DFT results

According to DFT-r2SCAN, vacancy-mediated migration of Sb in tantalum monocarbide (TaC) in Fm-3m (on Ta's site, paired with a vacancy of Ta) has a Bader charge on Sb in the most stable configuration of 1.82 e, a magnetic moment of Sb in the lowest-energy state of 0 Bohr magnetons, a ground-state relaxation volume of 2.8 Å^3 and a shortest Sb–C interatomic distance in the most stable configuration of 2.17 angstrom. According to DFT-r2SCAN, Sb migration by the interstitial mechanism in TiSi in Pnma (axes b < c < a) has a Bader charge on Sb in the most stable configuration of -1.13 e, a magnetic moment of Sb in the lowest-energy state of 0 Bohr magnetons, a ground-state relaxation volume of 28.2 Å^3, a shortest Sb–Si interatomic distance in the most stable configuration of 2.60 angstrom and a shortest Sb–Ti interatomic distance in the most stable configuration of 2.63 angstrom. At the DFT-r2SCAN level, Sb migration by the vacancy mechanism in Nb2N in P-31m (on Nb's site, paired with a vacancy of Nb) shows a Bader charge on Sb in the most stable configuration of -0.81 e, a magnetic moment of Sb in the lowest-energy state of 0 Bohr magnetons, a ground-state relaxation volume of 3.5 Å^3, a shortest Sb–Nb interatomic distance in the most stable configuration of 2.65 angstrom and a shortest Sb–N interatomic distance in the most stable configuration of 3.17 angstrom.